Calculated properties

r2SCAN+rVV10 run on orthorhombic CuHg2GaTe4(010) surface in Pmn21 finished: specific surface energy = 0.27 J m-2